orthorhombic Ca2Ir2Al in Immm / SCAN / DOS near EF (about ±0.2 eV): 0.443 states/eV per atom
orthorhombic Hf2FeIr3 in Cmmm / DFT (r2SCAN) / DOS near EF (about ±0.2 eV): 0.509 states/eV per atom / spin polarization ratio near the Fermi energy: -31.97 % / largest on-site spin moment: 2.683 Bohr magnetons
trigonal CScMo in P3m1 / DFT (r2SCAN) / DOS near EF (about ±0.2 eV): 0.567 states/eV per atom
Ga3N2As in I-4m2 / hybrid DFT (HSE06) / DOS near EF (about ±0.2 eV): 0.053 states/eV per atom
tetragonal Y2IrCo in P4/mmm / revTPSS / DOS near EF (about ±0.2 eV): 0.406 states/eV per atom / avg. Fermi velocity vF: 5.938 10⁵ m/s / spin polarization ratio near the Fermi energy: 10.01 % / largest on-site spin moment: 1.042 Bohr magnetons
orthorhombic TaFeIrNi in Pmmm / OFR2 / DOS near EF (about ±0.2 eV): 0.482 states/eV per atom / avg. Fermi velocity vF: 3.878 10⁵ m/s / spin polarization ratio near the Fermi energy: -54.93 % / largest on-site spin moment: 1.852 Bohr magnetons
monoclinic Co6PtNi in C2/m, +2.4% strain applied along the [100] axis / HISS / DOS near EF (about ±0.2 eV): 0.208 states/eV per atom / spin polarization ratio near the Fermi energy: -11.05 % / largest on-site spin moment: 2.313 Bohr magnetons
monoclinic Mn2NbS4 in C2/m / TM / DOS near EF (about ±0.2 eV): 0.632 states/eV per atom / spin polarization ratio near the Fermi energy: -20.89 % / largest on-site spin moment: 2.381 Bohr magnetons